Calculated properties

| compound | symmetry | method | result |
|---|---|---|---|
| Ba₄Sr₂Lu₃Bi₃O₁₈ | Cm | r2SCAN | average volume per atom 15 Å³ per atom |
| LaZnC | C2/m | PBEsol | electron-phonon resistivity at 300 K along the direction of highest conductivity 54.97 μΩ·cm; resistivity anisotropy ρ_max/ρ_min 2.11; Ziman resistivity ρ_e-ph at T = 77 K 11.71 μΩ·cm; temperature coefficient of the phonon-limited resistivity at 300 K 0.369 % per K; τ_Drude(300 K) 5.8 fs; plasma frequency (PBEsol) 3.54 eV |
| LiYF4 | I41/a | r2SCAN | Debye average elastic wave velocity (v_m) 3.23 km s⁻¹; maximum sound velocity over all directions 6.54 km s⁻¹; minimum sound velocity over all directions 1.93 km s⁻¹; polycrystalline acoustic impedance 23.0 MRayl; Cahill–Watson–Pohl κ_L,min at T = 300 K 1.06 W m⁻¹ K⁻¹ |
| Ca₃Al₂O₆ | I4/mmm | DD-RSH-CAM | computed VBM–CBM gap 5.9 eV |